Computed values

## Sb2Se2Te (space group R-3m, #166), +2% (0001) biaxial strain
DFT-LDA results
ΔE vs. the undeformed cell: 5.910 meV/atom
average in-plane stress (tensile positive): 1.684 GPa

## PbTiO3 (space group R3m), +1% uniaxial strain along [0001]
GGA-PBE results
ΔE vs. the undeformed cell: 0.525 meV/atom
applied uniaxial stress (σ > 0 for tension): 1.436 GPa

## InGaAl2O6 (space group Cm), -1% uniaxial strain along [100]
GGA-PBE results
ΔE vs. the undeformed cell: 0.333 meV/atom
applied uniaxial stress (σ > 0 for tension): -0.711 GPa

## TiSSe, isolated sheet, ΔL/L_0 = +2.4% along the in-plane direction orthogonal to a shortest lattice vector, other dimensions clamped
revPBE results
ΔE vs. the undeformed cell: 4.268 meV/atom
2D uniaxial stress σ (positive in tension): 1.578 N/m

## spinel nickel indium sulfide, -2.25% axial strain in the [111] direction
SevenNet-0 (machine-learned potential) results
ΔE vs. the undeformed cell: 2.744 meV/atom
applied uniaxial stress (σ > 0 for tension): -1.829 GPa

## AlAgCoTi (space group P4mm, #99), -3.6% (001) biaxial strain
MACE-MPA-0 (machine-learned potential) results
ΔE vs. the undeformed cell: 18.87 meV/atom
average in-plane stress (tensile positive): -5.851 GPa

## Al3GaMg2O8 (space group Cm, #8), +2.4% axial strain in the [010] direction
MACE-MPA-0+D3(BJ) (machine-learned potential) results
ΔE vs. the undeformed cell: 2.306 meV/atom
applied uniaxial stress (σ > 0 for tension): 3.007 GPa

## SnSb2Te4, isolated sheet, biaxial in-plane strain ε = -1.5%
GGA-PBE results
ΔE vs. the undeformed cell: 3.351 meV/atom
mean normal membrane stress (tension positive): -1.564 N/m